Calculated properties

amorphous indium-zinc oxide (5:1 In:Zn), O atom (of a hydroxyl; neighbours In at 2.28 Å (which has 6 O), In at 2.29 Å (6 O), In at 2.45 Å (6 O); H at 0.996 Å; 1.0 Å from the defect) at interstitial H (charge -1; as a hydroxyl; nearest metals In at 2.6 Å, In at 2.8 Å, In at 2.8 Å, In at 2.8 Å and In at 2.8 Å)
functional: LAK on r²SCAN geometries
remark: such values missed their lab check; a learned potential made the glass; it may ionize in a larger cell; metals trap two of the electrons, and in HSE06 such forms are almost never as stable as charge +1; includes a lasting rearrangement of the glass
quadrupole coupling C_Q of ¹⁷O: -3.60 MHz
field-gradient asymmetry η: 0.38

α-cristobalite SiO2(101) surface with 4.9 single silanol groups per nm², band of the antisymmetric Hf-Cl stretch of Cl bonded to Hf (one mode per cell) at the reacting site before the step O-HfCl3* + H2Se → O-HfCl2(SeH)* + HCl (earlier: HfCl4 binds at O-H and loses Cl as HCl), 1.6 nm² cell
functional: r²SCAN+rVV10
remark: such values missed their lab check in r2SCAN+rVV10; less sure, as it couples to atoms that were held
harmonic wavenumber: 355 cm-1
harmonic wavenumber with D in place of H: 353 cm-1

4H-SiC, pair made of a F interstitial defect and Mg replacing Si (F_i–Mg_Si), 4H polytype, charge 0, spin 1/2, on the quasi-cubic site of Si, about Cs symmetry, nucleus: Mg with 1 F at 1.79 Å, 4 C at 2.02 to 2.29 Å and 3 Si at 2.56 to 2.64 Å, part of the defect, 2.19 Å from the atom with the most spin
functional: DD-PBE0 on HSE06 geometries
quadrupole coupling eQVzz/h of ²⁵Mg: -16.9 MHz
net spin on the atom (in its Voronoi cell): 0.043 electrons

aqueous oxidation of the Ge-Ge bond of Ge(OGeH3)2(GeH3)-GeH3 (a cluster model of germanium under its native oxide) by HO2⁻, 3 further explicit waters, etchant at 1 mol/L, multistep oxidation
functional: B3LYP-D4/C-PCM
remark: this method missed its lab check; ωB97M-V's barriers for Ge and SiGe are far above those from measured etch rates
Gibbs energy rise at 25 °C (between the two points that set ωB97M-V's barrier): 61.6 kJ/mol